First-principles data

Mg and Si co-doped wurtzite GaN (16.7% and 16.7% of cation sites, respectively), (0001) film, εxx = εyy = 0%, single SQS cell (Ga32Mg8Si8N48) by LDA (remark: not checked against measurements) → longitudinal sound speed along c at open circuit 8.40 km/s
La-doped wurtzite AlN with La on 16.7% of cation sites, fully relaxed Al40La8N48 supercell, one special quasi-random structure by HSE06 → longitudinal sound speed along c at open circuit 8.72 km/s
layer-ordered wurtzite GaN with Sc on 33.3% of cation sites, all in every second (0001) cation layer, no external stress, supercell composition Ga32Sc16N48 by r2SCAN+rVV10 (remark: not checked against measurements) → longitudinal sound speed along c at open circuit 7.37 km/s
wurtzite ZnO with Ge on 4.17% of the cation sites and compensating vacancies on 4.17% of the cation sites, stress-free, one quasi-random Zn44Ge2O48 cell by HSE06 (remark: not checked against measurements) → longitudinal sound speed along c at open circuit 6.13 km/s
wurtzite AlN with Mg on 8.33% of the cation sites and Zr on 8.33% of the cation sites, (0001) film at -3% biaxial strain, one quasi-random Al40Mg4Zr4N48 cell by LDA (remark: not checked against measurements) → longitudinal sound speed along c at open circuit 10.32 km/s
B-doped wurtzite Al0.75Sc0.25N with B on 8.33% of cation sites, (0001) film, εxx = εyy = +3%, single SQS cell (Al32Sc12B4N48) by r2SCAN (remark: not checked against measurements) → longitudinal sound speed along c at open circuit 8.90 km/s
wurtzite AlN with Mg on 12.5% of the cation sites and Zr on 12.5% of the cation sites, with the dopants confined to every second basal plane, stress-free, Al36Mg6Zr6N48 cell by PBEsol → longitudinal sound speed along c at open circuit 9.08 km/s
Ga-doped wurtzite Al0.67Sc0.33N with Ga on 8.33% of cation sites, (0001) film, εxx = εyy = 0%, single SQS cell (Al28Sc16Ga4N48) by r2SCAN (remark: not checked against measurements) → longitudinal sound speed along c at open circuit 8.54 km/s
Mg and Si co-doped wurtzite Al0.75Sc0.25N (4.17% and 4.17% of cation sites, respectively), fully relaxed Al32Sc12Si2Mg2N48 supercell, one special quasi-random structure by PBEsol → longitudinal sound speed along c at open circuit 8.96 km/s
In-doped wurtzite Ga0.75Sc0.25N with In on 16.7% of cation sites, fully relaxed Ga28Sc12In8N48 supercell, one special quasi-random structure by LDA (remark: not checked against measurements) → longitudinal sound speed along c at open circuit 6.87 km/s
wurtzite AlN with Zn on 18.8% of the cation sites and compensating vacancies on 6.25% of the N sites, fully relaxed Al39Zn9N45 supercell, one special quasi-random structure by r2SCAN → longitudinal sound speed along c at open circuit 9.49 km/s
Mg and Ti co-doped wurtzite Al0.75Sc0.25N (8.33% and 8.33% of cation sites, respectively), fully relaxed Al28Sc12Ti4Mg4N48 supercell, one special quasi-random structure by LDA → longitudinal sound speed along c at open circuit 8.30 km/s
w-GaN with 12.5% Ti and 4.17% compensating vacancies on the cation sublattice, fully relaxed Ga40Ti6N48 supercell, one special quasi-random structure by r2SCAN+rVV10 (remark: not checked against measurements) → longitudinal sound speed along c at open circuit 7.61 km/s
wurtzite ZnO with Be on 25% of the cation sites, (0001) film at +1% biaxial strain, one quasi-random Zn36Be12O48 cell by r2SCAN (remark: not checked against measurements) → longitudinal sound speed along c at open circuit 6.86 km/s
Li and Al co-doped wurtzite ZnO (4.17% and 4.17% of cation sites, respectively), fully relaxed Zn44Li2Al2O48 supercell, one special quasi-random structure by HSE06 (remark: not checked against measurements) → longitudinal sound speed along c at open circuit 6.45 km/s
Mg and Ta co-doped wurtzite GaN (16.7% and 8.33% of cation sites, respectively), fully relaxed Ga36Mg8Ta4N48 supercell, one special quasi-random structure by r2SCAN+rVV10 (remark: not checked against measurements) → longitudinal sound speed along c at open circuit 7.32 km/s